TiNb3Mn8 in Cm by r2SCAN meta-GGA -> Bader volume averaged over Ti sites 11.2 Å³, Bader volume averaged over Nb sites 16.5 Å³, Bader volume averaged over Mn sites 14.2 Å³
CaSc$_{4}$Al$_{5}$ in P4/mmm by r2SCAN meta-GGA -> R at λ = 450 nm 56 %, R at λ = 550 nm 59 %, R at λ = 633 nm 59 %, R at λ = 650 nm 60 %
K$_{2}$LiPSe$_{4}$ in Fddd by r2SCAN+rVV10 -> effective hole mass parallel to b 0.73 m₀, a-axis hole effective mass 1.1 m₀, c-axis hole effective mass 3.6 m₀
LiBiCu$_{2}$F$_{8}$ in I422 by r2SCAN meta-GGA -> effective mass of electrons 35.00 m₀